Calculated properties

## Co3PtSi4 in R3
MACE-MPA-0 (machine-learned potential) results
C44: 74.35 GPa
Hill-averaged Poisson ratio: 0.345
polycrystalline longitudinal elastic wave velocity vl: 6.236 km s⁻¹
speed of sound (shear waves, polycrystal): 3.031 km s⁻¹
Debye temperature (elastic): 446.6 K

## TiVO4 in I-4m2, starting structure Pmn2_1
r²SCAN results
total magnetic moment per atom: 0.2 μB per atom

## Pt3Fe in P4/mmm, biaxially strained by +3.6% in the (001) plane
PW91 results
total magnetic moment per atom: 0.0 μB per atom
measured: unstrained Pt3Fe (disordered, Fm-3m): saturation moment per atom = 1 μB (disordered by plastic deformation, 24.9 at.% Fe)

## Ga4I7 in R-3m
PET-OMAD-S (machine-learned potential) results
remark: without LO-TO splitting
top zone-centre optical mode: 227 cm-1